Computed values

* Na₂AlGaS₄ (#5): DFT (PBEsol) bulk modulus K 30 GPa
* C10Br22 (P-1): HSE06+D3(BJ) (remark: doubtful: the cells may differ in a second way, such as a distortion that only some of them made, so their differences needn't come from the stated change) bulk modulus K 11 GPa
* Ga₅SeS₄ (#71): DFT (r2SCAN) bulk modulus K 72 GPa
* Mn4AuC2As (P-6m2): DFT (PBEsol) bulk modulus K 204 GPa
* VW (#221): MACE-MPA-0 (machine-learned potential) bulk modulus K 292 GPa
* Pb₂Sn₃O₈ (#12): DFT (r2SCAN) bulk modulus K 72 GPa
* CsNaCd₂Sb₂ (#164): DFT (PBEsol) bulk modulus K 27 GPa
* La₃AsS₃ (#11): DFT (PBEsol) bulk modulus K 64 GPa
* Ag₃TlHfS₄ (#215): DFT (PBEsol) bulk modulus K 42 GPa
* MnCo2Pd9 (P4/mmm): DFT (r2SCAN) bulk modulus K 172 GPa
* cubic Sc₃In: DFT (r2SCAN) bulk modulus K 64 GPa
* NiCo₂Si₂ (#51): PET-OMat-S (machine-learned potential) bulk modulus K 201 GPa
* Sc₂RhCu (#225): hybrid DFT (HSE06) bulk modulus K 117 GPa
* CrPt₄Cu₃ (#139): MACE-MPA-0 (machine-learned potential) bulk modulus K 184 GPa
* Fe₃Rh₄Si (#139): PET-OMat-S (machine-learned potential) bulk modulus K 194 GPa
* LaNiRuAl₂ (#129): PET-OMat-S (machine-learned potential) bulk modulus K 92 GPa